DFT results

Within PBEsol, rhombohedral Al2 Co4 Cr1 Ni1 (R-3m, no. 166) is found to have a density of electronic states g(E) within roughly 0.2 eV on either side of the Fermi level of 1.016 states/eV per atom, a spin polarisation near the Fermi level of 30.00 % and a maximum atom-resolved spin moment of 1.355 Bohr magnetons. Within LDA, tetragonal Mn3 W5 (I4/mmm, no. 139) (keeping the Fe5Mn3 lattice) is found to have a density of electronic states g(E) within roughly 0.2 eV on either side of the Fermi level of 0.847 states/eV per atom. rhombohedral Co1 Cu2 Ga1 Sc4 (R-3m, no. 166) ((10-10) biaxial strain, ε = +1.2%) was studied in SG4, where its density of electronic states g(E) within roughly 0.2 eV on either side of the Fermi level equals 0.643 states/eV per atom. Within HSEsol, orthorhombic Co1 Sc2 Ta1 (Imm2, no. 44) is found to have a density of electronic states g(E) within roughly 0.2 eV on either side of the Fermi level of 0.459 states/eV per atom and an avg. Fermi velocity vF of 4.544 10⁵ m/s. Within SCAN+rVV10, tetragonal As2 La1 Ni1 (P4/nmm, no. 129) ((001) biaxial strain, ε = -1%) is found to have a density of electronic states g(E) within roughly 0.2 eV on either side of the Fermi level of 0.699 states/eV per atom. Within mBEEF, rhombohedral Au1 Ir2 Li1 O6 (R3, no. 146) is found to have a density of electronic states g(E) within roughly 0.2 eV on either side of the Fermi level of 0.581 states/eV per atom. Within vdW-DF-C09, triclinic Ga2 In2 Sn3 (P-1, no. 2) is found to have a density of electronic states g(E) within roughly 0.2 eV on either side of the Fermi level of 0.443 states/eV per atom. tetragonal Cd1 Nb2 Ti1 (P4_2/mmc, no. 131) was studied in PBEsol+SOC, where its density of electronic states g(E) within roughly 0.2 eV on either side of the Fermi level equals 1.385 states/eV per atom. Within r²SCAN, Fe4Pt2Au3 (Imm2) is found to have a density of electronic states g(E) within roughly 0.2 eV on either side of the Fermi level of 0.606 states/eV per atom, a spin polarisation near the Fermi level of -64.65 % and a maximum atom-resolved spin moment of 3.266 Bohr magnetons. Within N12, orthorhombic Mg3 O1 Si1 (Imma, no. 74) is found to have a density of electronic states g(E) within roughly 0.2 eV on either side of the Fermi level of 0.059 states/eV per atom. monoclinic Ag1 Ba4 Mg1 Sn4 (Cm, no. 8) was studied in PBEsol, where its density of electronic states g(E) within roughly 0.2 eV on either side of the Fermi level equals 0.470 states/eV per atom. Within PBEsol, rhombohedral Cu1 Nb2 Ta1 W4 (R-3m, no. 166) is found to have a density of electronic states g(E) within roughly 0.2 eV on either side of the Fermi level of 0.567 states/eV per atom, a Hill shear modulus of 88.74 GPa, a polycrystalline Young's modulus (Hill) of 237.8 GPa, an elastic constant C11 of 381.2 GPa, an elastic constant C12 of 195.6 GPa and an elastic constant C13 of 164.4 GPa. tetragonal Co2 W1 Zn1 (P4/mmm, no. 123) ((001) in-plane biaxial strain of -2.4%, no out-of-plane cell relaxation) was studied in HSE06, where its density of electronic states g(E) within roughly 0.2 eV on either side of the Fermi level equals 0.411 states/eV per atom and its avg. Fermi velocity vF equals 6.794 10⁵ m/s. tetragonal Mo4 Ru3 (I4/mmm, no. 139) was studied in r2SCAN+D3(BJ)-ATM+SOC, where its density of electronic states g(E) within roughly 0.2 eV on either side of the Fermi level equals 1.167 states/eV per atom. Within HSE06, tetragonal Cu1 La2 Ni1 (P4/mmm, no. 123) is found to have a density of electronic states g(E) within roughly 0.2 eV on either side of the Fermi level of 0.600 states/eV per atom and an avg. Fermi velocity vF of 6.513 10⁵ m/s. Within r²SCAN, cubic Ni1 Ta3 (Pm-3n, no. 223) (keeping the Ta3Ru lattice) (remark: doubtful: the average over energy may be far from the value at the Fermi level itself, and can even change the other way) is found to have a density of electronic states g(E) within roughly 0.2 eV on either side of the Fermi level of 0.948 states/eV per atom. Within r²SCAN, FePd8 (I4/mmm) is found to have a density of electronic states g(E) within roughly 0.2 eV on either side of the Fermi level of 0.790 states/eV per atom, a spin polarisation near the Fermi level of -49.83 % and a maximum atom-resolved spin moment of 3.546 Bohr magnetons. Within LDA, rhombohedral N2 Nb1 Ru1 Zr1 (R3m, no. 160) is found to have a density of electronic states g(E) within roughly 0.2 eV on either side of the Fermi level of 0.568 states/eV per atom. Within PBEsol, rhombohedral Cd1 F6 Mo1 (R-3, no. 148) (keeping the ZnMoF6 lattice) is found to have a density of electronic states g(E) within roughly 0.2 eV on either side of the Fermi level of 0.887 states/eV per atom, a spin polarisation near the Fermi level of 100 % and a maximum atom-resolved spin moment of 1.646 Bohr magnetons. NiAgGa4 (P4/mmm) (-3% uniaxial strain along [001], other dimensions held) was studied in LDA, where its density of electronic states g(E) within roughly 0.2 eV on either side of the Fermi level equals 0.335 states/eV per atom. A free-standing 2D crystal of Hf4 Se3 Te5 (biaxial strain ε∥ = +1.5%) was studied in PBEsol, where its density of electronic states g(E) within roughly 0.2 eV on either side of the Fermi level equals 0.232 states/eV per atom, its strain energy equals 2.748 meV/atom and its mean in-plane 2D stress (positive = tensile) equals 0.861 N/m. Within HISS, cubic Mo3 V1 (Fm-3m, no. 225) (at p = 7.5 GPa) is found to have a density of electronic states g(E) within roughly 0.2 eV on either side of the Fermi level of 0.360 states/eV per atom and an avg. Fermi velocity vF of 8.612 10⁵ m/s. Within TPSS, tetragonal Re7 V1 (P4/mmm, no. 123) (keeping the VW7 lattice) is found to have a density of electronic states g(E) within roughly 0.2 eV on either side of the Fermi level of 0.978 states/eV per atom. trigonal Al2 C2 Cr1 Ta3 (P3m1, no. 156) was studied in HSE06, where its density of electronic states g(E) within roughly 0.2 eV on either side of the Fermi level equals 0.276 states/eV per atom, its Hill shear modulus equals 129.5 GPa, its polycrystalline Young's modulus (Hill) equals 321.2 GPa, its elastic constant C11 equals 359.5 GPa, its elastic constant C12 equals 126.0 GPa and its elastic constant C13 equals 139.3 GPa.